r2SCAN+rVV10 run on Na3Ni5O10Br2 (space group Cm) finished: ΔHf = -1.20 eV per atom
r²SCAN run on rhombohedral Ce4Co3Ir7B4 (space group R-3m, no. 166) finished: ΔHf = -0.66 eV per atom
r2SCAN+U+rVV10 run on W2Cl7 (space group C2) finished: ΔHf = -0.94 eV per atom
r²SCAN run on Ca2Pt2Hg (space group C2/c) finished: ΔHf = -0.88 eV per atom
r²SCAN run on triclinic Cs11Ni9O20 (space group P1, no. 1) finished: ΔHf = -1.27 eV per atom
r²SCAN run on Ba2ZrTcO6 (space group I4/mcm) finished: ΔHf = -3.00 eV per atom
GGA-PBE run on tetragonal BaRhPF (space group P4/nmm, no. 129) finished: ΔHf = -2.06 eV per atom
r²SCAN run on cubic YMgAl (space group F-43m, no. 216) finished: ΔHf = -0.14 eV per atom
r2SCAN+rVV10 run on trigonal AgAsCl (space group P-3m1, no. 164) finished: ΔHf = -0.35 eV per atom
r²SCAN run on tetragonal LaYB4C4 (space group P4/m, no. 83) finished: ΔHf = -0.51 eV per atom
r2SCAN+U run on tetragonal CaUF6 (space group P42/m, no. 84) finished: ΔHf = -4.10 eV per atom
optB86b-vdW run on TaI3Br2 (space group P-62c) finished: ΔHf = -0.56 eV per atom
GGA-PBE run on monoclinic beryllium phosphorus nitride (BeP2N4) (space group P21/m, no. 11) finished: ΔHf = -0.51 eV per atom
r2SCAN+rVV10 run on Ni4SiSe (space group I4/mmm) finished: ΔHf = -0.44 eV per atom
r2SCAN+rVV10 run on Eu2PO3N (space group P-3m1) finished: ΔHf = -2.46 eV per atom
GGA-PBE run on tetragonal Pu3Ru2Tl (space group P4/mmm, no. 123) finished: ΔHf = -0.12 eV per atom